Calculated properties

According to DFT (r2SCAN), Co3Pd5 in P2/m (remark: not the ground state) has an average volume per atom of 14.0 Å³ per atom. At the DFT (LDA) level, Pd2SeS3 in P2_1, monoclinic (-2.4% (001) biaxial strain, out-of-plane dimension fixed) shows a density of states N(E) averaged over approximately EF ± 0.4 eV of 0.158 states/eV per atom. According to DFT (PBEsol), Mn5Cu in Cmmm, orthorhombic has a density of states N(E) averaged over approximately EF ± 0.4 eV of 1.113 states/eV per atom, a Voigt–Reuss–Hill shear modulus of 112.3 GPa, a Young's modulus (Voigt–Reuss–Hill average) of 276.3 GPa, a highest spin magnetic moment among all atomic sites of 1.852 μB, a ν (Hill average) of 0.230 and a speed of sound (longitudinal, polycrystalline) of 6.082 km/s. At the MACE-MPA-0 (machine-learned potential) level, Sr4As2ClBr in P1 shows an E_form of -1.69 eV atom⁻¹.